α-cristobalite SiO2(101) with a single-silanol density of 4.9 nm⁻², band of the Si-O stretch of OH bonded to Si (mixed with the motion of the slab's own bonds; the higher in wavenumber of 2 such; one mode per cell) at the reacting site after the step Ge-O-H* + HfCl4 → Ge-O-HfCl3* + HCl (earlier: GeCl4 binds at O-H and loses Cl as HCl, then H2O replaces the grafted group's Cl with OH, releasing HCl (three times)), simulation cell of 1.6 nm² by rev-vdW-DF2 (remark: such values missed their lab check in r2SCAN+rVV10; the product may have lower forms) => harmonic wavenumber 954 cm-1